| Crystal | System | Theory | Remark | Log10 of the rate of crossing the barrier in s⁻¹ (from the gas at 1 Torr, per free site, 250 °C) | Log10 of the rate of crossing the barrier in s⁻¹ (from the gas at 1 Torr, per free site, 600 °C) | Log10 of the rate constant of crossing the barrier in s⁻¹ (from the adsorbed state, 25 °C) | Log10 of the rate constant of crossing the barrier in s⁻¹ (from the adsorbed state, 250 °C) | Log10 of the rate constant of crossing the barrier in s⁻¹ (from the adsorbed state, 600 °C) |
|---|---|---|---|---|---|---|---|---|
| Si(100)-(2×1), with one OH and one H on each dimer, and every OH on the same side of the row | etch step (*Si)2(*SiH)Si(OH) + HF(g) → (*Si)(*SiH)SiF(OH) + *SiH (HF breaking the Si-Si back bond), 1.18 nm² cell | transition-state theory on ωB97M-V//r2SCAN+rVV10 | r2SCAN+rVV10 missed its lab check on barriers | -8.3 | -3.7 | -17.1 | -4.1 | 2.9 |